Computed values

Within optB88-vdW, hexagonal PbS₂ in P6₃mc, #186 is found to have a volumetric mass density of 6.18 g cm⁻³, a signed distance to the hull of all other phases (positive above) of 379 meV/atom and a total DOS at the Fermi energy of 0.24 per eV per atom.
Within r2SCAN+rVV10, tetragonal Ti₂Tb₂O₅S₂ in I4/mmm, #139 is found to have a volumetric mass density of 5.70 g cm⁻³ and a signed distance to the hull of all other phases (positive above) of -36 meV/atom.
Within r2SCAN, triclinic Ni₃CuO₆ in P-1, #2 is found to have a volumetric mass density of 5.47 g cm⁻³, a signed distance to the hull of all other phases (positive above) of 27 meV/atom, a cohesive energy Ec of 4.44 eV atom⁻¹ and a total DOS at the Fermi energy of 0.16 per eV per atom.
Within r2SCAN+rVV10, Bi2SiO5 in Cmc21 is found to have a volumetric mass density of 7.97 g cm⁻³, a signed distance to the hull of all other phases (positive above) of 2 meV/atom and a cohesive energy Ec of 5.07 eV atom⁻¹.
Within r2SCAN, hexagonal AgErGe in P-62m, #189 is found to have a volumetric mass density of 9.60 g cm⁻³, a signed distance to the hull of all other phases (positive above) of -70 meV/atom and a total DOS at the Fermi energy of 0.10 per eV per atom.
cubic TaTi₃C₄ in Pm-3m, #221 was studied in r2SCAN, where its volumetric mass density equals 7.44 g cm⁻³, its signed distance to the hull of all other phases (positive above) equals 0 meV/atom, its cohesive energy Ec equals 7.51 eV atom⁻¹ and its total DOS at the Fermi energy equals 0.21 per eV per atom.
monoclinic Bi₄Ba₈O₃ in C2, #5 was studied in r2SCAN+rVV10, where its volumetric mass density equals 5.94 g cm⁻³, its signed distance to the hull of all other phases (positive above) equals 139 meV/atom and its cohesive energy Ec equals 4.18 eV atom⁻¹.
rhombohedral Al₄CdAs₄Se in R3m, #160 was studied in r2SCAN, where its volumetric mass density equals 4.18 g cm⁻³, its signed distance to the hull of all other phases (positive above) equals 11 meV/atom and its cohesive energy Ec equals 3.59 eV atom⁻¹.
orthorhombic ThLa₂B₂N₄ in Immm, #71 was studied in r2SCAN, where its volumetric mass density equals 7.79 g cm⁻³, its signed distance to the hull of all other phases (positive above) equals -4 meV/atom, its cohesive energy Ec equals 6.57 eV atom⁻¹ and its total DOS at the Fermi energy equals 0.18 per eV per atom.
Within r2SCAN+rVV10, rhombohedral SnPb₃Te₄ in R-3m, #166 is found to have a volumetric mass density of 7.73 g cm⁻³, a signed distance to the hull of all other phases (positive above) of 3 meV/atom and a cohesive energy Ec of 3.28 eV atom⁻¹.
orthorhombic AgSbSe in Pnma, #62 was studied in r2SCAN, where its volumetric mass density equals 5.79 g cm⁻³, its signed distance to the hull of all other phases (positive above) equals 28 meV/atom and its cohesive energy Ec equals 2.78 eV atom⁻¹.
Within r2SCAN, tetragonal GaSiO₃ in I4₁/a, #88 is found to have a volumetric mass density of 3.08 g cm⁻³, a signed distance to the hull of all other phases (positive above) of 133 meV/atom and a cohesive energy Ec of 5.59 eV atom⁻¹.